Calculated properties

Q: What does r2SCAN give for the V_As^0 defect (site 1 of 3) in Al2In3As5 (C2/m) (30-atom supercell, referenced to the pure elements)?
A: The formation energy E_f is 0.03 eV.

Q: What does r2SCAN+rVV10 give for the O_i^0 defect in Pd3Mn (P63/mmc) (24-atom supercell, Mn-rich conditions) (remark: doubtful: it includes the strain energy of another functional's geometry)?
A: The formation energy E_f is -0.60 eV.

Q: What does r2SCAN give for the Ga_i^0 defect in Ga2SSe2 (I41md) (50-atom supercell, referenced to the pure elements)?
A: The formation energy E_f is 1.85 eV.

Task: estimate the PBEsol result for the Ni_Ag^0 defect in Sn2NiCu3Ag2 (Pmm2) (32-atom supercell, referenced to the pure elements).
Answer: formation energy E_f -0.31 eV

Task: estimate the r2SCAN+D3(BJ) result for the V_Te^0 defect (site 1 of 3) in Hf5Se7Te3 (P3m1) (45-atom supercell, referenced to the pure elements).
Answer: formation energy E_f 3.12 eV

Task: estimate the HSE06 result for the Te_Sr^0 defect (next to 2 Bi and 4 Te) in BiSr4Te3 (Pm-3m) (32-atom supercell, referenced to the pure elements) (remark: doubtful: it includes the strain energy of another functional's geometry).
Answer: formation energy E_f 3.46 eV

Q: What does GAM give for a neutral O interstitial in TiMo2NbS8 (Imm2) (24-atom cell, from the pure elements) (remark: doubtful: it includes the strain energy of another functional's geometry)?
A: The formation energy E_f is -0.21 eV.

Q: What does HSE06 give for the Ni_Co^0 defect in Co2NiTe4 (I41/amd) (28-atom supercell, referenced to the pure elements) (remark: doubtful: it includes the strain energy of another functional's geometry)?
A: The formation energy E_f is -0.46 eV.

Q: What does MACE-MPA-0 (machine-learned potential) give for the Hf_In^0 defect (next to 4 Hf, 2 In and 6 Ti) in In3Ti4Hf2 (C2/m) (27-atom supercell, referenced to the pure elements)?
A: The formation energy E_f is 0.35 eV.

Task: estimate the HSE06 result for the V_Hf^0 defect in Al5CoHf (P4/mmm) (28-atom supercell, referenced to the pure elements) (remark: doubtful: it includes the strain energy of another functional's geometry).
Answer: formation energy E_f 1.76 eV

Q: What does HSE06 give for a neutral N vacancy (site 2 of 3) in Ga4N3As (Pmn21) (32-atom cell, from the pure elements) (remark: doubtful: it includes the strain energy of another functional's geometry)?
A: The formation energy E_f is 3.13 eV.

Q: What does vdW-DF3-opt1 give for the V_Al^0 defect (site 5 of 5) in Al5BN3As3 (P3m1) (48-atom supercell, referenced to the pure elements) (remark: doubtful: it includes the strain energy of another functional's geometry)?
A: The formation energy E_f is -0.26 eV.

Task: estimate the r2SCAN result for the V_Ge^0 defect in a sheet of GeTe (32-atom supercell, Te-rich conditions).
Answer: formation energy E_f 1.51 eV

Q: What does vdW-DF-C09 give for the Cu_i^0 defect in SrSiV2O8 (P-3) (36-atom supercell, referenced to the pure elements) (remark: doubtful: it includes the strain energy of another functional's geometry)?
A: The formation energy E_f is 1.85 eV.

Task: estimate the PBEsol result for the V_Pd^0 defect (next to 10 Ag and 2 Pd) in Ag5Pd3 (Cmmm) (32-atom supercell, Ag-rich conditions).
Answer: formation energy E_f 0.98 eV

Q: What does PBEsol give for the V_Ni^0 defect in layered perovskite NiRb2F4 (28-atom supercell, referenced to the pure elements) (remark: doubtful)?
A: The formation energy E_f is 1.77 eV.